Computed values

crystal, case, functional, remark, ground-state spin multiplicity
gaseous MoCl3(PMe3)⁺, cation of: trichloro(trimethylphosphine)molybdenum, ωB97M-V//ωB97X-D3(BJ), -, 3
gaseous Si(NH3)⁺, cation of: amminesilicon, ωB97M-V//ωB97X-D3(BJ), -, 2
gaseous Ti(OMe)2⁻, anion of: dimethoxotitanium, ωB97M-V//ωB97X-D3(BJ), -, 2
gaseous TaH2⁻, anion of: tantalum dihydride, ωB97M-V//ωB97X-D3(BJ), a ground state's spin is unsure, 3
gaseous Mo(OSiCl(OSiH3)2)Cl4, -, ωB97M-V//ωB97X-D3(BJ), -, 2
gaseous Sn(CF3)⁻, anion of: (trifluoromethyl)tin, ωB97M-V//ωB97X-D3(BJ), -, 3
gaseous Au(OH)⁺, cation of: hydroxogold, ωB97M-V//ωB97X-D3(BJ), -, 2
gaseous CrCp⁻, anion of: (cyclopentadienyl)chromium, ωB97M-V//ωB97X-D3(BJ), -, 7